Calculated properties

TiTaNb₂C₃(11-20) surface (R3m, No. 160), 7.8 Å thick; DFT (PBEsol); calculated band gap Eg: 0.00 eV
orthorhombic potassium manganese trifluoride (Pnma, No. 62), Ni_Mn center, substituted fraction x = 1/8; r²SCAN+rVV10 (remark: not the ground state); total magnetic moment per cell: 37 Bohr magnetons; max. atomic spin moment ms: 4.435 Bohr magnetons
Ni₄AgIn (F-43m, No. 216), Pd_Ag center, substituted fraction x = 1/4; DFT (PBEsol) (remark: not the ground state; doubtful); electronic DOS in a window of about ±0.4 eV centered on the Fermi energy: 1.055 states/eV per atom
D024 TiPd3 (P63/mmc), Nb substituting for Ti (site 1 of 2), 1 in 12; HISS; electronic DOS in a window of about ±0.4 eV centered on the Fermi energy: 0.283 states/eV per atom
Cs₂IrPdO₆ (P-3m1, No. 164), Hᵢ⁰ center, 30-atom simulation cell, with respect to the elemental phases; HSE06 hybrid DFT (remark: not the ground state; doubtful: it includes the strain energy of another functional's geometry); formation energy: -1.29 eV
Mg₂PdSn₂(001) surface (I4₁/amd, No. 141), 9.8 Å thick; r²SCAN+rVV10; calculated band gap Eg: 0.00 eV
rock-salt scandium monosulphide (Fm-3m, No. 225), Ge_Sc center, substituted fraction x = 1/16; PET-MAD-S 1.6 (machine-learned potential); substitutional energy: 4.38 eV
Ga₃Al₂P₂Sb₃(11-20) surface (R3m, No. 160), 8.3 Å thick; HSE06 hybrid DFT; EA: 3.89 eV